When triclinic C9H7BrCuN3O2 (P-1, No. 2) is calculated with r²SCAN+rVV10, the electron effective mass is 5.40 electron masses.

We ran r²SCAN on rhombohedral CaSbF6 (R-3, No. 148) and found that its electron effective mass is 5.50 electron masses.

We ran r²SCAN on LiCa2SiN3 (P21/c) and found that its electron effective mass is 1.90 electron masses.

We ran r²SCAN on orthorhombic RbZn2AsH2 (Cmcm, No. 63) and found that its electron effective mass is 0.51 electron masses.

We ran r²SCAN on rhombohedral TlBe2(BO3)F2 (R32, No. 155) and found that its electron effective mass is 0.57 electron masses.

We ran r²SCAN+rVV10 on C4H11GaN2S2 (P21/c) and found that its electron effective mass is 2.90 electron masses.

When triclinic C8H21Cl2NOPdS2 (P-1, No. 2) is calculated with r²SCAN+rVV10, the electron effective mass is 32.00 electron masses.

When tetragonal LiAgHgI4 (I-4, No. 82) is calculated with r²SCAN+rVV10, the electron effective mass is 0.44 electron masses.

When rhombohedral Ti2Se3 (R-3, No. 148) is calculated with HSE, the electron effective mass is 1.00 electron masses.

When tetragonal Rb3Pb2I2Br5 (I4/mmm, No. 139) is calculated with r²SCAN+rVV10, the electron effective mass is 0.33 electron masses.

We ran r²SCAN+rVV10 on monoclinic TaOIBrCl (C2/m, No. 12) and found that its electron effective mass is 3.40 electron masses.

When tetragonal AgZn2AlSe4 (I-42m, No. 121) is calculated with r²SCAN, the electron effective mass is 0.15 electron masses.